DFT results

A (001) film of Nb2W (about 10 Å thick, with Si for the outermost Nb) was studied in PBEsol, where its work function equals 4.61 eV.